Q: What does HSE06 hybrid DFT give for VTa<sub>2</sub>HfC<sub>2</sub> (Pm, #6) (on the lattice of TiTa2VC2)?
A: The electronic DOS in a window of about ±0.2 eV centered on the Fermi energy is 0.237 states/eV per atom.